Relaxed structures from a DFT study of a neutral B atom on Ge's site in clean Ge(001)-2×1, strained by −3.0% in its plane

They can include metastable forms and reference structures, such as a clean host or a free molecule. Learned potentials proposed many of the starting structures, and made any amorphous part.

A slab (BGe111H16), relaxed in r2SCAN+rVV10 with the first 32 atoms held:
128
Lattice="10.975 0 0 0 10.975 0 0 0 32.5" pbc="T T F"
H 3.304 0.56 6
H 8.791 0.56 6
H 4.928 2.184 6
H 10.415 2.184 6
H 0.56 3.304 6
H 6.047 3.304 6
H 2.184 4.928 6
H 7.671 4.928 6
H 3.304 6.047 6
H 8.791 6.047 6
H 4.928 7.671 6
H 10.415 7.671 6
H 0.56 8.791 6
H 6.047 8.791 6
H 2.184 10.415 6
H 7.671 10.415 6
Ge 4.116 1.372 7.026
Ge 9.603 1.372 7.026
Ge 1.372 4.116 7.026
Ge 6.859 4.116 7.026
Ge 4.116 6.859 7.026
Ge 9.603 6.859 7.026
Ge 1.372 9.603 7.026
Ge 6.859 9.603 7.026
Ge 0 0 8.47
Ge 5.487 0 8.47
Ge 2.744 2.744 8.47
Ge 8.231 2.744 8.47
Ge 0 5.487 8.47
Ge 5.487 5.487 8.47
Ge 2.744 8.231 8.47
Ge 8.231 8.231 8.47
Ge 1.373 1.371 9.903
Ge 6.859 1.373 9.91
Ge 4.116 4.116 9.91
Ge 9.603 4.115 9.904
Ge 1.371 6.86 9.91
Ge 6.86 6.858 9.903
Ge 4.116 9.603 9.904
Ge 9.603 9.603 9.909
Ge 2.745 0 11.346
Ge 0.001 2.741 11.344
Ge 8.23 5.486 11.347
Ge 5.488 8.23 11.344
Ge 8.231 0 11.356
Ge 5.489 2.747 11.359
Ge 2.743 5.488 11.357
Ge 0 8.233 11.358
Ge 4.112 1.369 12.793
Ge 9.609 1.375 12.792
Ge 1.367 4.109 12.79
Ge 6.863 4.122 12.799
Ge 4.121 6.863 12.792
Ge 9.598 6.854 12.791
Ge 1.377 9.609 12.794
Ge 6.855 9.597 12.79
Ge 0.005 0.005 14.244
Ge 2.734 2.734 14.242
Ge 8.246 2.753 14.243
Ge 5.488 5.495 14.248
Ge 10.97 5.48 14.237
Ge 2.757 8.242 14.241
Ge 8.219 8.218 14.241
Ge 5.486 10.97 14.238
Ge 1.367 1.372 15.705
Ge 6.869 1.37 15.659
Ge 4.11 4.11 15.668
Ge 9.608 4.12 15.705
Ge 1.38 6.855 15.654
Ge 6.852 6.862 15.71
Ge 4.121 9.61 15.701
Ge 9.601 9.594 15.659
Ge 5.493 2.738 17.101
Ge 2.741 5.489 17.114
Ge 0.002 8.217 17.096
Ge 8.238 10.97 17.106
Ge 2.744 0.002 17.161
Ge 0.006 2.752 17.172
Ge 8.222 5.481 17.165
Ge 5.488 8.246 17.174
Ge 4.14 1.394 18.572
Ge 9.588 1.351 18.57
Ge 1.393 4.143 18.598
Ge 6.835 4.085 18.581
Ge 4.097 6.843 18.575
Ge 9.619 6.874 18.567
Ge 1.352 9.571 18.557
Ge 6.882 9.639 18.591
Ge 8.169 2.666 20.036
Ge 2.829 2.812 20.042
Ge 5.475 5.479 20.032
Ge 10.957 5.492 20.049
Ge 2.684 8.178 20.03
Ge 8.286 8.276 20.029
Ge 0.003 10.956 20.011
Ge 5.503 0.037 20.052
Ge 1.44 1.366 21.348
Ge 9.569 4.052 21.398
Ge 6.943 6.824 21.379
Ge 4.117 9.56 21.372
Ge 9.623 9.642 21.534
Ge 6.796 1.399 21.607
Ge 4.17 4.141 21.59
Ge 1.323 6.845 21.551
Ge 2.823 0.028 22.819
Ge 0.031 2.68 22.792
Ge 5.501 8.169 22.782
Ge 8.173 5.349 22.909
Ge 2.714 5.495 23.034
Ge 10.966 8.263 23.037
Ge 8.203 10.954 23.027
Ge 5.652 2.95 23.169
B 6.934 4.224 24.209
Ge 4.037 1.535 24.414
Ge 9.451 1.562 24.39
Ge 1.367 3.978 24.389
Ge 9.425 6.946 24.401
Ge 4.075 6.968 24.406
Ge 6.875 9.42 24.385
Ge 1.506 9.635 24.392
Ge 6.193 5.941 25.045
Ge 0.614 0.773 25.23
Ge 10.186 4.808 25.167
Ge 4.784 10.332 25.191
Ge 8.254 3.318 25.7
Ge 7.73 7.727 26.048
Ge 2.347 2.406 26.071
Ge 3.129 8.635 26.05

A slab (BGe111H16), relaxed in r2SCAN+rVV10 with the first 32 atoms held:
128
Lattice="10.975 0 0 0 10.975 0 0 0 32.5" pbc="T T F"
H 3.304 0.56 6
H 8.791 0.56 6
H 4.928 2.184 6
H 10.415 2.184 6
H 0.56 3.304 6
H 6.047 3.304 6
H 2.184 4.928 6
H 7.671 4.928 6
H 3.304 6.047 6
H 8.791 6.047 6
H 4.928 7.671 6
H 10.415 7.671 6
H 0.56 8.791 6
H 6.047 8.791 6
H 2.184 10.415 6
H 7.671 10.415 6
Ge 4.116 1.372 7.026
Ge 9.603 1.372 7.026
Ge 1.372 4.116 7.026
Ge 6.859 4.116 7.026
Ge 4.116 6.859 7.026
Ge 9.603 6.859 7.026
Ge 1.372 9.603 7.026
Ge 6.859 9.603 7.026
Ge 0 0 8.47
Ge 5.487 0 8.47
Ge 2.744 2.744 8.47
Ge 8.231 2.744 8.47
Ge 0 5.487 8.47
Ge 5.487 5.487 8.47
Ge 2.744 8.231 8.47
Ge 8.231 8.231 8.47
Ge 1.372 1.372 9.903
Ge 6.859 1.373 9.91
Ge 4.116 4.116 9.91
Ge 9.602 4.115 9.903
Ge 1.372 6.86 9.91
Ge 6.859 6.859 9.903
Ge 4.115 9.603 9.904
Ge 9.604 9.603 9.91
Ge 2.744 0.001 11.345
Ge -0.001 2.743 11.344
Ge 8.23 5.486 11.345
Ge 5.487 8.23 11.344
Ge 8.232 0 11.356
Ge 5.489 2.746 11.359
Ge 2.743 5.488 11.357
Ge 0.001 8.232 11.358
Ge 4.111 1.369 12.791
Ge 9.608 1.376 12.792
Ge 1.366 4.11 12.791
Ge 6.865 4.123 12.798
Ge 4.121 6.864 12.793
Ge 9.597 6.853 12.79
Ge 1.378 9.609 12.795
Ge 6.855 9.597 12.789
Ge 0.007 0.009 14.243
Ge 2.734 2.736 14.239
Ge 8.243 2.751 14.244
Ge 5.492 5.497 14.247
Ge 10.966 5.479 14.238
Ge 2.757 8.242 14.242
Ge 8.22 8.219 14.237
Ge 5.483 10.969 14.236
Ge 1.373 1.373 15.706
Ge 6.86 1.371 15.659
Ge 4.109 4.114 15.664
Ge 9.609 4.115 15.708
Ge 1.372 6.859 15.652
Ge 6.856 6.863 15.709
Ge 4.123 9.609 15.703
Ge 9.598 9.599 15.655
Ge 5.484 2.74 17.101
Ge 2.737 5.492 17.105
Ge 0.001 8.229 17.093
Ge 8.232 10.972 17.1
Ge 2.749 0.002 17.164
Ge 0.013 2.75 17.174
Ge 8.226 5.482 17.163
Ge 5.493 8.245 17.174
Ge 9.59 1.343 18.564
Ge 4.136 1.396 18.583
Ge 1.405 4.143 18.597
Ge 6.828 4.09 18.574
Ge 4.086 6.85 18.567
Ge 9.629 6.876 18.561
Ge 1.355 9.575 18.563
Ge 6.885 9.639 18.595
Ge 8.181 2.678 20.01
Ge 0.015 5.518 20.04
Ge 5.434 5.461 20.014
Ge 2.692 8.19 20.035
Ge 8.287 8.263 20.026
Ge 10.967 10.945 20.016
Ge 5.508 0.041 20.058
Ge 2.81 2.798 20.06
Ge 6.857 6.856 21.343
Ge 1.382 1.385 21.373
Ge 9.564 4.094 21.351
Ge 4.092 9.598 21.391
Ge 9.645 9.599 21.544
Ge 6.829 1.406 21.591
Ge 4.157 4.13 21.606
Ge 1.359 6.85 21.57
Ge 2.806 0.081 22.834
Ge 0.01 2.772 22.79
Ge 8.206 5.481 22.804
Ge 5.478 8.208 22.796
Ge 8.218 10.939 23.004
Ge 5.688 2.947 23.146
Ge 2.707 5.465 23.078
Ge 0.006 8.235 23.079
B 6.969 4.256 24.156
Ge 4.075 1.546 24.416
Ge 9.56 1.45 24.393
Ge 1.236 4.059 24.44
Ge 9.526 6.782 24.394
Ge 4.119 6.933 24.417
Ge 6.934 9.398 24.39
Ge 1.558 9.597 24.422
Ge 8.731 3.663 25.043
Ge 6.284 5.983 25.037
Ge 4.842 10.33 25.187
Ge 0.76 0.77 25.256
Ge 2.387 2.486 26.046
Ge 10.517 5.122 26.004
Ge 7.85 7.709 26.025
Ge 3.21 8.625 26.052
